First-principles data

Ga6ScMg5La3 (space group F222) / MACE-MPA-0 (machine-learned potential) / incompressibility: 57 GPa
Ni2PtMn3 (space group Pmma) / GGA-PBEsol / crystallographic density Dx: 10.35 g/cc / average nearest-neighbor distance ⟨dNN⟩: 2.508 Å / a: 3.983 Å / length of lattice vector b: 3.253 Å / lattice parameter c: 11.82 Å / average nearest-neighbor distance at the 12-coordinate Mn site: 2.643 Å